Simulation summary

As measured, Ti3AlC (Pm-3m) has a = 4.16 Å (perovskite). Ti3AlC (Pm-3m) was studied in DFT-r2SCAN, where its lattice constant a equals 4.167 Å, its density equals 4.190 g/cm³ and its mean distance to the nearest neighbour equals 2.256 Å.

Within evGW0@r2SCAN, InAlGa2As3Sb (Cm) is found to have a theoretical band gap of 1.08 eV.